| compound | case | functional | remark | result |
|---|---|---|---|---|
| bond scission of adsorbed CH3O that gives CH3* and O* on ruthenium (10-15) | - | harmonic transition-state theory on RPBE//rev-vdW-DF2 | - | log10 of the rate constant of the forward reaction in s⁻¹ at 200 °C -1.8; log10 of the rate constant of the forward reaction in s⁻¹ at 300 °C 0.8; log10 of the rate constant of the forward reaction in s⁻¹ at 400 °C 2.6; common logarithm of the rate constant of the back reaction in s⁻¹ per site, at 300 °C and unit coverages -7.4 |
| hydrogenation of the surface acac ligand to Hacac* by N2H4*, leaving NH2NH*, on Mo(111) | Hacac: acetylacetone (enol), acac: acetylacetonate | harmonic transition-state theory on rev-vdW-DF2 | this method missed its lab check on barriers | common logarithm of the rate constant of the forward reaction in s⁻¹ per site, at 200 °C and unit coverages 7.1; common logarithm of the rate constant of the forward reaction in s⁻¹ per site, at 300 °C and unit coverages 8.1; common logarithm of the rate constant of the forward reaction in s⁻¹ per site, at 400 °C and unit coverages 8.7; common logarithm of the rate constant of the back reaction in s⁻¹ per site, at 300 °C and unit coverages 7.5 |
| decomposition of surface-bound O2 to 2 surface-bound oxygen atoms on the Rh(111) facet | - | harmonic transition-state theory on RPBE//rev-vdW-DF2 | - | log10 of the rate constant of the forward reaction in s⁻¹ at 200 °C 12.0; log10 of the rate constant of the forward reaction in s⁻¹ at 300 °C 12.2; log10 of the rate constant of the forward reaction in s⁻¹ at 400 °C 12.3; common logarithm of the rate constant of the back reaction in s⁻¹ per site, at 300 °C and unit coverages -10.0; log10 of the reactive sticking coefficient at 300 °C 0.0 |